{"compound": "PdNi7Si8", "space_group": "Cm", "method": "DFT (PBEsol)", "density of states within about 0.4 eV of the Fermi level [states/eV per atom]": 0.275}
{"compound": "Ta3AlC2 MAX phase", "method": "DFT (PBEsol)", "density of states within about 0.4 eV of the Fermi level [states/eV per atom]": 0.193}